First-principles data

Crystal; Symmetry; System; measured; Theory; Result
CsAlS2; C2/c; uniaxial [010] strain of +0.8%; -; r²SCAN; "a-axis length 7.515 Å; unit cell dimension b 12.49 Å; c-axis lattice parameter 5.788 Å; ρ 2.958 g/cm³; mean nearest-neighbour distance 2.620 Å; shortest Cs nearest-neighbour distance 3.713 Å"
PbWO3; Pm-3m; -; -; r²SCAN; "a-axis length 4.001 Å; ρ 11.38 g/cm³; mean nearest-neighbour distance 2.166 Å; average distance from Pb to its 12 nearest neighbors 2.829 Å"
KNbO3 (potassium metaniobate); Amm2; -; a = 4.007 Å (perovskite, on the paper's own axes), density 4.62 g/cm³ (distorted perovskite); PBEsol; "a-axis length 3.962 Å; unit cell dimension b 5.684 Å; c-axis lattice parameter 5.703 Å; ρ 4.655 g/cm³"
Ba3PtO4; I4/mmm; -; -; HSE06; "a-axis length 6.375 Å; c-axis lattice parameter 7.132 Å; ρ 7.688 g/cm³; mean nearest-neighbour distance 2.301 Å"